DFT results

Experimentally, NbS2 (phase not stated) has a formation enthalpy of -356 kJ/mol, or -1.23 eV/atom (298.15 K). We ran r2SCAN+D3(BJ) on rhombohedral NbS2 (niobium disulphide) [R-3m] and found that its formation energy from the elements is -1.23 eV per atom.
We ran PET-MAD-S 1.6 (machine-learned potential) on monoclinic InAl5Sb2As4 [Pm] and found that its formation energy from the elements is -0.42 eV per atom.
We ran optPBE-vdW on tetragonal NbPd3Zn2 [P4/mmm] (remark: doubtful: it includes the strain energy of another functional's geometry) and found that its formation energy from the elements is -0.46 eV per atom.
We ran PBEsol on orthorhombic TiCoAl [Cmcm] and found that its formation energy from the elements is -0.50 eV per atom.
We ran LDA on tetragonal Zn3Ga2Sn3N8 [P-4] and found that its formation energy from the elements is -0.37 eV per atom.
We ran r2SCAN on orthorhombic Nb2WSiGe [Pmc2_1] and found that its formation energy from the elements is -0.39 eV per atom.
We ran BEEF-vdW on monoclinic MoVS3Se [Pm] (remark: doubtful: it includes the strain energy of another functional's geometry) and found that its formation energy from the elements is -0.81 eV per atom.
When orthorhombic CaPtSi [Pnma] is calculated with r2SCAN+SOC (remark: doubtful: it includes the strain energy of another functional's geometry), the formation energy from the elements is -1.00 eV per atom.
We ran r2SCAN on monoclinic AlGa3NPAs2 [Cm] and found that its formation energy from the elements is -0.47 eV per atom.
When hexagonal CaZnOS (calcium zinc oxysulfide) [P6_3mc] is calculated with SevenNet-l3i5 (machine-learned potential), the formation energy from the elements is -1.86 eV per atom.
When monoclinic Li2PdZnO4 [P2/m] is calculated with vdW-DF, the formation energy from the elements is -1.48 eV per atom.
When monoclinic ordered ZnS0.625Te0.375 [Cm] is calculated with PBEsol+D3(BJ) (remark: doubtful: it includes the strain energy of another functional's geometry), the formation energy from the elements is -0.48 eV per atom.